## CaBi2O6 [#162]
PBEsol results
lowest optical-branch frequency at the BZ center (negative for an imaginary mode): 72.31 cm-1

## Ba2N2I [#15], on the lattice of Ba2N2Br
PBEsol results
remark: without LO-TO splitting
highest phonon wavenumber at q = 0 (without LO–TO splitting): 1324 cm-1

## Mg2Ti3Ag [P4/mmm]
r²SCAN+D3(BJ)-ATM results
remark: doubtful
formation energy: 0.20 eV atom⁻¹

## Rb2CuAgZn2Se4 [#12]
DD-r²SCANH results
calculated band gap: 3.34 eV